TaNbTc2 (space group Fm-3m) by DFT-PBEsol (remark: doubtful: it includes the strain energy of another functional's geometry) => formation energy -0.43 eV/atom
vanadium oxymonochloride (space group Pmmn), 2D sheet, 1 layer by rev-vdW-DF2 => cleaving energy 0.22 J/m²
BiSbBr6, sheet by HSEsol => valence band maximum below the vacuum level 7.52 eV
CaAgZn (space group C2/m), (001) facet, 10.6 Å film by DFT-PBEsol => average distance from each atom to its closest neighbor 2.749 angstrom, vertical distance between the film's topmost and bottommost nuclei 8.473 angstrom, minimum interatomic distance 2.536 angstrom
SrAg2 (space group Imma) by DFT-r2SCAN (remark: doubtful: it includes the strain energy of another functional's geometry) => formation energy -0.29 eV/atom
MoPt2-type VPt2 (space group Immm), (001) surface, 4.2 Å film by DFT-PBEsol (remark: doubtful: it includes the strain energy of another functional's geometry) => surface formation energy 2.78 J/m²
TiNbSi4 (space group F222) by DFT-PBEsol => volume 14.1 Å³/atom
face-centered cubic metallic silver, (001) facet, 6.1 Å film by DFT-r2SCAN => density of states within about 0.2 eV of the Fermi energy 0.345 states/eV per atom